Formula	System	Theory	Remark	E$_{bind}$ (> 0 if bound) relative to interstitial H 5.0 Å into amorphous InGaZnO$_{4}$, E$_{F}$ at VBM (a-InGaZnO$_{4}$) [eV]	E$_{b}$(H) referenced to H interstitial 5.0 Å inside a-InGaZnO$_{4}$, bound > 0, E$_{F}$ = midgap of a-InGaZnO$_{4}$ [eV]	E$_{B}$, positive when bound, relative to interstitial H 5.0 Å deep in amorphous InGaZnO$_{4}$, E$_{F}$ = E$_{CBM}$ of amorphous InGaZnO$_{4}$ [eV]
Al_Ga with an additional H near the a-SiO$_{2}$/a-InGaZnO$_{4}$ interface, model 2	6.4 Å into the a-InGaZnO$_{4}$ from interface 1	r2SCAN	one site in one model; not checked against measurements	0.63	0.63	0.63